DFT results

Y5SnS4(110) surface (I4/m), 12.5 Å thick film by HSE12s -> work function 2.12 eV
Mo2V2S7Te (P3m1), neutral S vacancy (site 6 of 7), 36-atom cell by r²SCAN+D3(BJ) -> mean outward shift of the defect site's first shell of neighbours 0.336 Å, largest shift of a host atom 1.373 Å
AlB2PAs2 (Imm2) by GGA-PBEsol -> lattice constant a 3.500 Å, lattice constant b 10.52 Å, lattice constant c 5.087 Å, density 4.067 g/cm³, mean distance to the nearest neighbour 2.068 Å, mean distance from P to its 2 nearest neighbours 1.972 Å
Au5In9Sn (Cm) by OFR2 -> density of states within about 0.4 eV of the Fermi level 0.335 states/eV per atom